Calculated properties

We ran r²SCAN-D4//PBE0-D3(BJ) on the gas-phase reaction VOCl3 + NH3 → VOCl2(NH2) + HCl (remark: not checked against measurements) and found that its reaction enthalpy at 298 K is 31.5 kJ/mol.
When the gas-phase ligand exchange HfCl4 + SiH2I2 → HfCl3I + SiH2ClI is calculated with CCSD(T)//ωB97X-D3(BJ) (remark: not checked against measurements), the reaction enthalpy at 298 K is 1.1 kJ/mol.
We ran ωB97M(2)//PBE0-D3(BJ) on the gas-phase reaction TiCl3(NMe2) → TiHCl3 + MeN=CH2 (remark: not checked against measurements) and found that its reaction enthalpy at 298 K is 244.4 kJ/mol.
We ran PW6B95-D3(BJ)//ωB97X-D3(BJ) on the gas-phase ligand exchange Ti(CH3)Cl3 + Si2H6 → TiH(CH3)Cl2 + SiH3SiH2Cl (remark: not checked against measurements) and found that its reaction enthalpy at 298 K is 107.3 kJ/mol.
When the gas-phase reaction CH3NC(CH3)NCH2 → CH3CNCH3 + CH2N is calculated with r²SCAN+rVV10//PBE0-D3(BJ) (remark: not checked against measurements), the reaction enthalpy at 298 K is 291.4 kJ/mol.
We ran ωB97M(2)//PBE0-D3(BJ) on the gas-phase reaction ZrBr4 + H2O → ZrBr3(OH) + HBr (remark: not checked against measurements) and found that its reaction enthalpy at 298 K is 15.1 kJ/mol.
We ran r²SCAN-D4//ωB97X-D3(BJ) on the gas-phase protolysis Rh(C2H4)2Cp + HI → Rh(C2H4)2I + CpH (remark: the same calculation in ωB97M-V missed its lab check on transition metals' reaction enthalpies) and found that its reaction enthalpy at 298 K is 65.9 kJ/mol.
When the gas-phase reaction MoHCl3(thf)2 → MoCl2(thf)2 + HCl (thf: tetrahydrofuran) is calculated with PBE0-D3(BJ) (remark: not checked against measurements), the reaction enthalpy at 298 K is 99.1 kJ/mol and the reaction entropy at 298 K and 1 bar is 164 J/(mol K).
When the gas-phase reaction Cu(dmap)2 + NH3 → Cu(NH2)(dmap) + Hdmap (dmap: 1-dimethylamino-2-propoxo) is calculated with r²SCAN-D4//PBE0-D3(BJ) (remark: not checked against measurements), the reaction enthalpy at 298 K is 104.5 kJ/mol.
When the gas-phase reaction P(NiPr2)3 → PH(NiPr2)2 + iPrN=CMe2 is calculated with ωB97M-V//PBE0-D3(BJ) (remark: not checked against measurements), the reaction enthalpy at 298 K is 66.2 kJ/mol, the Gibbs energy of reaction at 298 K and 1 bar is -6 kJ/mol, the Gibbs energy of reaction at 500 K and 1 bar is -54 kJ/mol and the Gibbs energy of reaction at 700 K and 1 bar is -101 kJ/mol.
When the gas-phase ligand exchange CoCp(CO)2 + AlH3 → CoH(CO)2 + AlH2Cp is calculated with PBE0-D3(BJ)//ωB97X-D3(BJ) (remark: not checked against measurements), the reaction enthalpy at 298 K is 115.2 kJ/mol.
When the gas-phase protolysis BCl3 + HN(CH3)2 → BCl2N(CH3)2 + HCl is calculated with r²SCAN-D4//ωB97X-D3(BJ), the reaction enthalpy at 298 K is -63.6 kJ/mol.
When the gas-phase reaction HfCpCl3 + Si(OCH3)(OSiH3)3 → Hf(CH3O)CpCl2 + SiCl(OSiH3)3 (second reactant: a molecular model of a methoxy group; surface modeled: silica) is calculated with r²SCAN-D4//ωB97X-D3(BJ) (remark: not checked against measurements), the reaction enthalpy at 298 K is 28.5 kJ/mol.
When the gas-phase reaction GeH3(OMe) → GeH4 + HCHO is calculated with PBE0-D3(BJ) (remark: not checked against measurements), the reaction enthalpy at 298 K is 109.8 kJ/mol and the reaction entropy at 298 K and 1 bar is 128 J/(mol K).
When the gas-phase reaction WOF4 → WOF3 + F is calculated with RPBE//PBE0-D3(BJ), the reaction enthalpy at 298 K is 526.5 kJ/mol.
We ran ωB97M-V//PBE0-D3(BJ) on the gas-phase reaction Ru(EtCp)Et(CO)2 + SiH4 → Ru(EtCp)H(CO)2 + SiH3Et (remark: not checked against measurements) and found that its reaction enthalpy at 298 K is -66.4 kJ/mol, its Gibbs energy of reaction at 298 K and 1 bar is -77 kJ/mol, its Gibbs energy of reaction at 500 K and 1 bar is -86 kJ/mol and its Gibbs energy of reaction at 700 K and 1 bar is -95 kJ/mol.
We ran CCSD(T)//PBE0-D3(BJ) on the gas-phase reaction Ru(dmbd)(CO)3 → Ru(CO)3 + dmbd (dmbd: 2,3-dimethylbutadiene) (remark: not checked against measurements) and found that its reaction enthalpy at 298 K is 289.1 kJ/mol.
We ran r²SCAN-D4//ωB97X-D3(BJ) on the gas-phase oxidative addition Ir(acac)(CO) + Si2H6 → Ir(SiH3)2(acac)(CO) (acac: acetylacetonate) (remark: the same calculation in ωB97M-V missed its lab check on transition metals' reaction enthalpies) and found that its reaction enthalpy at 298 K is -295.2 kJ/mol.
When the gas-phase protolysis Pt(CH3)2(cod) + N2H4 → Pt(NH2NH)(CH3)(cod) + CH4 (cod: 1,5-cyclooctadiene) is calculated with r²SCAN-D4//ωB97X-D3(BJ) (remark: the same calculation in ωB97M-V missed its lab check on transition metals' reaction enthalpies), the reaction enthalpy at 298 K is -43.0 kJ/mol.
We ran r²SCAN-D4//PBE0-D3(BJ) on the gas-phase reaction AlH2(iBu) → AlH + isobutane (remark: not checked against measurements) and found that its reaction enthalpy at 298 K is 124.0 kJ/mol.
We ran ωB97M-V//PBE0-D3(BJ) on the gas-phase reaction Hf(NEt2)(OMe)3 → Hf(NHEt)(OMe)3 + C2H4 (remark: not checked against measurements) and found that its reaction enthalpy at 298 K is 76.2 kJ/mol, its Gibbs energy of reaction at 298 K and 1 bar is 28 kJ/mol, its Gibbs energy of reaction at 500 K and 1 bar is -6 kJ/mol and its Gibbs energy of reaction at 700 K and 1 bar is -39 kJ/mol.
When the gas-phase reaction Si(OCH3)3(CH2CH2CH3) + Si(O)(OSiH3)3 → Si(OCH2)(OCH3)2(CH2CH2CH3) + Si(OH)(OSiH3)3 (second reactant: a molecular model of a non-bridging oxygen, which is an Si-O radical; surface modeled: silica) is calculated with r²SCAN-D4//ωB97X-D3(BJ) (remark: not checked against measurements), the reaction enthalpy at 298 K is -109.5 kJ/mol.
We ran PBE0-D3(BJ) on the gas-phase reaction Mg(OMe)2 + NH3 → Mg(NH2)(OMe) + MeOH (remark: not checked against measurements) and found that its reaction enthalpy at 298 K is 56.7 kJ/mol and its reaction entropy at 298 K and 1 bar is 16 J/(mol K).
When the gas-phase oxidative addition of HI to Ru(CO)₃ to form RuHI(CO)₃ is calculated with CCSD(T)//ωB97X-D3(BJ) (remark: the same calculation in ωB97M-V missed its lab check on transition metals' reaction enthalpies), the reaction enthalpy at 298 K is -243.6 kJ/mol.
We ran ωB97M-V//ωB97X-D3(BJ) on the gas-phase reaction Al(CH3CH(CH3)O)(CH3)2 + Si(OCH3)(OSiH3)3 → Al(CH3O)(CH3)2 + Si(OSiH3)3(OCH(CH3)2) (second reactant: a molecular model of a methoxy group; surface modeled: silica) (remark: not checked against measurements; the pair has a much lower bound form, so the molecule may stay on the site instead) and found that its reaction enthalpy at 298 K is -2.9 kJ/mol, its Gibbs energy of reaction at 100 °C and 1 bar is 5.1 kJ/mol, its Gibbs energy of reaction at 200 °C and 1 bar is 6.8 kJ/mol, its Gibbs energy of reaction at 300 °C and 1 bar is 8.6 kJ/mol and its Gibbs energy of reaction at 400 °C and 1 bar is 10.2 kJ/mol.
We ran RPBE//PBE0-D3(BJ) on the gas-phase reaction Ir(acac)(cod) → Ir(acac) + cod (acac: acetylacetonate, cod: 1,5-cyclooctadiene) (remark: not checked against measurements) and found that its reaction enthalpy at 298 K is 393.8 kJ/mol.
When the gas-phase reaction Al(CH3)2Cl → Al(CH3)2 + Cl is calculated with PBE0-D3(BJ) (remark: not checked against measurements), the reaction enthalpy at 298 K is 500.5 kJ/mol and the reaction entropy at 298 K and 1 bar is 120 J/(mol K).
When the gas-phase reaction WO2F2 → WOF2 + O is calculated with PBE0-D3(BJ) (remark: not checked against measurements), the reaction enthalpy at 298 K is 677.9 kJ/mol and the reaction entropy at 298 K and 1 bar is 150 J/(mol K).
When the gas-phase abstraction Si(CH3)3(N(CH3)2) + OH → Si(CH2)(CH3)2(N(CH3)2) + H2O is calculated with r²SCAN-D4//ωB97X-D3(BJ), the reaction enthalpy at 298 K is -75.1 kJ/mol.
When the gas-phase silylation Rh(CH2CHCH2)3 + SiH2Cl2 → Rh(CH2CHCH2)2(SiHCl2) + CH3CHCH2 is calculated with PBE0-D3(BJ)//ωB97X-D3(BJ) (remark: not checked against measurements), the reaction enthalpy at 298 K is -83.7 kJ/mol.
We ran ωB97M-V//PBE0-D3(BJ) on the gas-phase reaction Zr(iPr)Cl3 → ZrHCl3 + propene (remark: not checked against measurements) and found that its reaction enthalpy at 298 K is 123.4 kJ/mol, its Gibbs energy of reaction at 298 K and 1 bar is 77 kJ/mol, its Gibbs energy of reaction at 500 K and 1 bar is 43 kJ/mol and its Gibbs energy of reaction at 700 K and 1 bar is 9 kJ/mol.
When the gas-phase reaction SiH3CH3 → SiHCH3 + H2 is calculated with ωB97M-V//PBE0-D3(BJ) in PySCF (remark: not checked against measurements), the reaction enthalpy at 298 K is 233.7 kJ/mol.